First-principles data

We ran r²SCAN+rVV10 on C₇H₆BNO₂ (No. 14) and found that its distance to the next valence band is 0.00 eV.
When C₇H₈ClN₃O₄ (No. 9) is calculated with r²SCAN+rVV10, the distance to the next valence band is 0.00 eV.
When CsK2ZnH5 (I4/mcm) is calculated with DFT (r2SCAN), the distance to the next valence band is 0.92 eV.
We ran DFT (r2SCAN) on bismuth sesquioxide (No. 43) and found that its distance to the next valence band is 0.25 eV.
We ran DFT (r2SCAN) on LuAg(CO₃)₂ (No. 15) and found that its distance to the next valence band is 0.00 eV.
We ran r²SCAN+rVV10 on Fr₅CuO₂Te (No. 123) and found that its distance to the next valence band is 0.00 eV.
We ran DFT (r2SCAN) on HgZnCr₂O₈ (No. 164) and found that its distance to the next valence band is 0.00 eV.
When Y₄O₄Se₃ (No. 38) is calculated with DFT (r2SCAN), the distance to the next valence band is 0.22 eV.
We ran DFT (r2SCAN) on Ba₂AgScO₄ (No. 123) and found that its distance to the next valence band is 0.00 eV.
When C₄H₁₀Cl₄HfSe₂ (No. 4) is calculated with r²SCAN+rVV10, the distance to the next valence band is 0.13 eV.
We ran DFT (r2SCAN) on TlAc(SeO4)2 (C2/m) and found that its distance to the next valence band is 0.22 eV.
We ran r²SCAN+rVV10 on LaCuPI (No. 166) and found that its distance to the next valence band is 0.00 eV.
We ran DFT (r2SCAN) on Li₃CuHf₂Se₆ (No. 12) and found that its distance to the next valence band is 0.37 eV.
We ran DFT (r2SCAN) on SrLu2F8 (C2/m) and found that its distance to the next valence band is 0.02 eV.
We ran DFT (r2SCAN) on LaAcInN₃ (No. 11) and found that its distance to the next valence band is 0.11 eV.
We ran r²SCAN+rVV10 on K2LiGeCl5 (Cmc21) and found that its distance to the next valence band is 0.13 eV.